PET-OMat-S (machine-learned potential) predicts that tetragonal CuInSn [#129] has a volume of 22.2 Å3/atom. r2SCAN predicts that monoclinic KNa2PO3S [#8] has a volume of 16.4 Å3/atom. MACE-MPA-0 (machine-learned potential) gives tetragonal Pb4ZnS3Se2 [#107] a volume of 27.0 Å3/atom. r2SCAN gives orthorhombic W2IrPt [#65] an electron-phonon resistivity at 300 K of 16.1 μΩ cm.